Ca2Mg6Ge3 (P-62m) was studied in DFT (r2SCAN), where its average imaginary part of the interband relative permittivity (800–2500 nm) equals 19.
Within r²SCAN+rVV10, Tl2SnTe5 (I4/mcm) is found to have a Sn–Te nearest-neighbor distance of 2.80 Å, a nearest-neighbour spacing d(Te–Te) of 3.01 Å and a Tl–Te nearest-neighbor distance of 3.52 Å.